Calculated properties

crystal, system, method, remark, adsorption energy of the reactant before it reacts (negative values mean binding) [eV], reaction energy with both reactants and products at infinite separation [eV], "reaction energy at the most stable site found, from separated reactants to separated products [eV]", "energy of reaction from isolated reactants to adsorbed products, before any product desorbs [eV]", desorption energy of the gaseous product [eV]
α-cristobalite SiO2(101) with 4.9 single silanols per nm², "reaction O-TaCl4* + BH3 → O-TaHCl3* + BH2Cl (ligand swap with a co-reactant; following O-H* + TaCl5 → O-TaCl4* + HCl; the grafted Ta is bonded to one O and one OH of the surface), 1.63 nm² cell", r2SCAN+rVV10, not checked against measurements, -0.87, 0.57, 0.35, -0.13, 0.70